DFT results

crystal  symmetry  system  experiment  functional  surface energy γ [J/m²]
vanadium dioxide(010)  Pbca  O-terminated, with V beneath  -  r2SCAN  1.04
gamma-Cu3Sn  Fm-3m  (100) surface, ending in half a plane of Cu over CuSn  -  r2SCAN  0.82
CsP₇(100)  Pbcm  P-terminated, with 2 P beneath  -  r2SCAN+rVV10  0.19
Bi₆SeO₁₂(21-34)  R-3  terminated by 2 O, with 3 O beneath  -  r2SCAN  0.31
NiCu₃(110)  Pm-3m  terminated by a half layer of NiCu, with 2 Cu beneath  -  r2SCAN  2.03
thorium monotelluride(100)  Pm-3m  terminated by a half layer of Te, with Th beneath  -  r2SCAN+rVV10  1.25
K2Y4Cu4Se9  C2/m  (20-1) surface, ending in K over half a plane of Se, Se, Cu and YCu  -  r2SCAN  0.42
Au2TiTe3  C2/m  (100) surface, ending in Au over Te  -  r2SCAN+rVV10  0.33
hexagonal perovskite Ba₅Ta₄O₁₅(10-10)  -  terminated by a half layer of O, with Ba₂TaO₂ beneath  -  r2SCAN  1.06
double perovskite Ba₂NiMoO₆(100)  Fm-3m  terminated by a half layer of Ba, with O beneath  -  r2SCAN+U  1.23
KOH·4H₂O(11-1)  P2₁/c  terminated by a half layer of O₂H₂, with 2 H beneath  -  r2SCAN+rVV10  0.31
magnesium oxide(210)  -  terminated by a half layer of MgO, with MgO beneath  MgO (Fm-3m): mean surface energy 1.2 J/m² (298 K)  r2SCAN  1.89
tetragonal MnFeAs  P4/nmm  (110) surface, ending in half a plane of Fe over MnAs  -  r2SCAN  1.12
V8N  P42/mnm  (100) surface, ending in V over V and 2 V  -  r2SCAN  2.93
MgTe  P42/mnm  (100) surface, ending in Mg over Te  -  r2SCAN+rVV10  0.34
kravtsovite (PdAg₂S)  -  (110) slab, Ag-terminated, with S, Ag and 2 Pd beneath  -  r2SCAN  0.59